DFT results

amorphous In-Ga-Zn-O (In:Ga:Zn = 1:2:1), O atom (bonded to 1 In and 2 Ga; 3.46 Å from the defect) at an O vacancy holding two H (charge +2; as one H on metal and a hydroxyl; the missing O was bonded to 1 Ga and 3 Zn; nearest metals Zn at 1.8 Å, Zn at 1.9 Å, Zn at 2.1 Å, Ga at 2.4 Å and In at 3.4 Å)
functional: HSE06 on r2SCAN geometries
remark: such values missed their lab check; a learned potential made the glass
quadrupole coupling C_Q of ¹⁷O: 3.58 MHz

low-density amorphous InGaZnO4 (5.53 g/cm³), O atom (bonded to 2 Ga and 1 Zn; 3.16 Å from the defect) at an O vacancy (charge +2; the missing O was bonded to 1 In, 1 Ga and 2 Zn; nearest metals Ga at 2.4 Å, In at 2.5 Å, Zn at 2.5 Å, Zn at 2.8 Å and Ga at 3.2 Å)
functional: r2SCAN
remark: such values missed their lab check; a learned potential made the glass
quadrupole coupling C_Q of ¹⁷O: 5.46 MHz
field-gradient asymmetry η: 0.62

amorphous In-Ga-Zn-O (In:Ga:Zn = 3:1:1), O atom (bonded to 3 In; 3.40 Å from the defect) at interstitial H (charge -1; as H on metal; nearest metals In at 1.8 Å, Ga at 1.8 Å, In at 3.1 Å, Ga at 3.1 Å and In at 3.4 Å)
functional: r2SCAN
remark: such values missed their lab check; a learned potential made the glass; usually not the lowest form at this charge
quadrupole coupling C_Q of ¹⁷O: 5.60 MHz
field-gradient asymmetry η: 0.56

amorphous Ga-Zn mixed oxide with a molar Ga-to-Zn ratio of 1:5, O atom (bonded to 4 Zn; 3.08 Å from the defect) at an O vacancy holding one H (charge +1; as H on metal; the missing O was bonded to 4 Zn; nearest metals Zn at 1.7 Å, Zn at 2.1 Å, Zn at 2.8 Å, Zn at 3.2 Å and Zn at 3.6 Å)
functional: LAK on r2SCAN geometries
remark: such values missed their lab check; a learned potential made the glass; includes a lasting rearrangement of the glass
quadrupole coupling C_Q of ¹⁷O: -1.44 MHz

amorphous In-Ga-Zn-O (In:Ga:Zn = 1:3:2), O atom (bonded to 2 Ga and 1 Zn; to 3 Ga and 1 Zn without the defect; 3.11 Å from the defect) at an O vacancy holding one H (charge +1; as H on metal; the missing O was bonded to 2 In, 1 Ga and 1 Zn; nearest metals In at 2.1 Å, In at 2.2 Å, Ga at 2.2 Å, Zn at 2.6 Å and Zn at 3.6 Å)
functional: r2SCAN
remark: such values missed their lab check; a learned potential made the glass
quadrupole coupling C_Q of ¹⁷O: -4.11 MHz
field-gradient asymmetry η: 0.59

amorphous In2O3, O atom (bonded to 3 In; to 4 In without the defect; 2.72 Å from the defect) at interstitial H (charge -1; as a hydroxyl; nearest metals In at 2.6 Å, In at 2.7 Å, In at 2.7 Å, In at 2.8 Å and In at 2.9 Å)
functional: HSE06 on r2SCAN geometries
remark: such values missed their lab check; a learned potential made the glass; it may ionize in a larger cell; metals trap two of the electrons, and in HSE06 such forms are almost never as stable as charge +1
quadrupole coupling C_Q of ¹⁷O: 3.99 MHz

amorphous In-Zn mixed oxide with a molar In-to-Zn ratio of 1:1, O atom (of a hydroxyl; neighbours Zn at 2.05 Å (which has 4 O), In at 2.11 Å (4 O); H at 0.977 Å; 0.98 Å from the defect) at an O vacancy holding two H (charge +2; as one H on metal and a hydroxyl; the missing O was bonded to 4 In; nearest metals In at 1.9 Å, In at 2.2 Å, In at 2.3 Å, In at 2.3 Å and Zn at 3.5 Å)
functional: LAK on r2SCAN geometries
remark: such values missed their lab check; a learned potential made the glass; the sign means little, as η is near 1
quadrupole coupling C_Q of ¹⁷O: -5.95 MHz
field-gradient asymmetry η: 0.82

amorphous In-Ga oxide (In:Ga = 1:2), O atom (bonded to 1 In and 2 Ga; 2.92 Å from the defect) at an O vacancy holding one H (charge -1; as H on metal; the missing O was bonded to 4 Ga; nearest metals Ga at 1.7 Å, Ga at 2.0 Å, Ga at 2.2 Å, Ga at 2.2 Å and Ga at 3.3 Å)
functional: LAK on r2SCAN geometries
remark: such values missed their lab check; a learned potential made the glass; it may ionize in a larger cell; metals trap two of the electrons, and in HSE06 such forms are almost never as stable as charge +1
quadrupole coupling C_Q of ¹⁷O: 4.87 MHz

amorphous In-Ga-Zn-O (In:Ga:Zn = 1:1:4), O atom (bonded to 1 In and 3 Zn; 2.78 Å from the defect) at an O vacancy (charge +2; the missing O was bonded to 1 In and 3 Zn; nearest metals Zn at 1.9 Å, Zn at 2.1 Å, In at 2.2 Å, Zn at 2.5 Å and Zn at 3.6 Å)
functional: HSE06 on r2SCAN geometries
remark: such values missed their lab check; a learned potential made the glass
quadrupole coupling C_Q of ¹⁷O: -1.53 MHz

amorphous In-Zn mixed oxide with a molar In-to-Zn ratio of 1:2, O atom (bonded to 3 In and 1 Zn; 2.71 Å from the defect) at an O vacancy (charge 0; the missing O was bonded to 4 In; nearest metals In at 1.7 Å, In at 1.8 Å, In at 2.5 Å, Zn at 2.9 Å and In at 2.9 Å)
functional: HSE06 on r2SCAN geometries
remark: such values missed their lab check; a learned potential made the glass; includes a lasting rearrangement of the glass
quadrupole coupling C_Q of ¹⁷O: 2.78 MHz

amorphous Ga-Zn mixed oxide with a molar Ga-to-Zn ratio of 5:1, O atom (bonded to 3 Ga at 1.86 to 1.92 Å) (the 2nd highest in coupling of 3 such), defect-free, quenched sample 2
functional: LAK on r2SCAN geometries
remark: such values missed their lab check; a learned potential made the glass
quadrupole coupling C_Q of ¹⁷O: 4.90 MHz

amorphous In-Ga-Zn-O (In:Ga:Zn = 1:3:6), O atom (bonded to 2 Ga and 2 Zn; 1.78 Å from the defect) at an O vacancy holding one H (charge -1; as H on metal; the missing O was bonded to 2 Ga and 2 Zn; nearest metals Ga at 1.3 Å, Zn at 1.8 Å, Zn at 2.0 Å, Zn at 3.1 Å and Ga at 3.6 Å)
functional: LAK on r2SCAN geometries
remark: such values missed their lab check; a learned potential made the glass; metals trap two of the electrons, and in HSE06 such forms are almost never as stable as charge +1; includes a lasting rearrangement of the glass
quadrupole coupling C_Q of ¹⁷O: 2.47 MHz

amorphous In-Ga-Zn-O (In:Ga:Zn = 5:1:3), O atom (bonded to 4 In; 2.50 Å from the defect) at an O vacancy (charge +2; the missing O was bonded to 2 In and 2 Zn; nearest metals In at 2.4 Å, Zn at 2.5 Å, Zn at 2.5 Å, In at 2.7 Å and Zn at 3.0 Å)
functional: LAK on r2SCAN geometries
remark: such values missed their lab check; a learned potential made the glass
quadrupole coupling C_Q of ¹⁷O: 3.66 MHz

amorphous In-Ga-Zn-O (In:Ga:Zn = 2:1:2), O atom (bonded to 2 In, 1 Ga and 1 Zn; 2.58 Å from the defect) at an O vacancy holding two H (charge +2; as one H on metal and a hydroxyl; the missing O was bonded to 1 In, 1 Ga and 2 Zn; nearest metals Zn at 1.8 Å, Zn at 2.0 Å, Ga at 2.2 Å, In at 2.9 Å and Zn at 3.3 Å)
functional: HSE06 on r2SCAN geometries
remark: such values missed their lab check; a learned potential made the glass
quadrupole coupling C_Q of ¹⁷O: 2.42 MHz